Q: What does r2SCAN molecular dynamics give for the recoil ejection of HfF from the surface of m-HfO2(-111) surface, modified from bare by replacing O with 2 F (0.8 nm⁻²) (outward-normal kick to the whole HfF group incl. shared ligands, 6 Hf-O and 2 F-Hf bonds to the surface, Hf 1.59 Å below the highest atom, 1.31 nm² cell, 0 K, one trajectory, 22.75 eV recoil) (remark: may be off, as the trajectory didn't conserve energy well)?
A: The angle of its flight from the normal (as the HfFO2 comes clear) is 21 degrees, the kinetic energy of its lateral motion (as the HfFO2 comes clear) is 0.31 eV, the kinetic energy of its rotation and vibration (as the HfFO2 comes clear) is 0.76 eV, the kinetic energy of the slab (as the HfFO2 comes clear) is 3.60 eV and the largest displacement in the slab (as the HfFO2 comes clear) is 0.71 Å.

Q: What does r2SCAN molecular dynamics give for the recoil ejection of ZrCl3 from the surface of initially bare monoclinic ZrO2(-111), then modified (O replaced by 2 Cl: 5.3 per nm²) (kick along the outward normal to the group ZrCl3 as a whole, which has 3 Zr-Cl bonds to the surface and whose Zr lies 1.59 Å below the highest atom, 1.33 nm² cell at 0 K, one trajectory after a recoil of 2.031 eV) (remark: may be off, as the trajectory didn't conserve energy well)?
A: The angle of its flight from the normal (as the ZrCl4 comes clear) is 32 degrees, the kinetic energy of its lateral motion (as the ZrCl4 comes clear) is 0.06 eV, the kinetic energy of its rotation and vibration (as the ZrCl4 comes clear) is 0.26 eV, the kinetic energy of the slab (as the ZrCl4 comes clear) is 0.22 eV and the largest displacement in the slab (as the ZrCl4 comes clear) is 1.04 Å.